DFT results

MgZn2Te3 (I-4m2); r²SCAN with spin-orbit coupling; r2SCAN valence-band split-off energy 0.849 eV; r2SCAN spin splitting at the valence band maximum 0.000 meV; r²SCAN linear spin-splitting constant α_VBM 0.02 eV Å; proportion of Rashba-type spin texture at the VB edge calculated with r²SCAN 0.00 %; conduction-band-edge spin splitting calculated with r²SCAN 0.000 meV